LiKSe in P4/nmm, uniaxially strained by +1.6% along [100]
functional: DFT (PBEsol)
lowest zone-center optical phonon frequency (negative if imaginary): 90.48 cm⁻¹
mean electronic dielectric constant ε∞: 4.119
long-wavelength index of refraction (isotropic average): 2.030

TiSe2O6 in P21/c
functional: DFT (PBE)
lowest zone-center optical phonon frequency (negative if imaginary): 26.41 cm⁻¹

Si2GeSn in P-4m2, under biaxial strain of +2% in the (001) plane
functional: DFT (PBEsol)
lowest zone-center optical phonon frequency (negative if imaginary): 75.00 cm⁻¹

CdO in P4/nmm
functional: DFT-LDA
lowest zone-center optical phonon frequency (negative if imaginary): -211.0 cm⁻¹

TaAg in P4/nmm, on the lattice of ZrAg
functional: r2SCAN meta-GGA
lowest zone-center optical phonon frequency (negative if imaginary): 85.44 cm⁻¹

RuV2NbO8 in Cmmm
functional: SevenNet-0 (machine-learned potential)
lowest zone-center optical phonon frequency (negative if imaginary): 45.86 cm⁻¹

TiHfSi in P63/mmc, +1.2% biaxial strain in the (0001) plane
functional: PET-OMAD-S (machine-learned potential)
lowest zone-center optical phonon frequency (negative if imaginary): 108.8 cm⁻¹

Ag2LaLi in P4/mmm
functional: PET-OMAD-S (machine-learned potential)
lowest zone-center optical phonon frequency (negative if imaginary): -40.50 cm⁻¹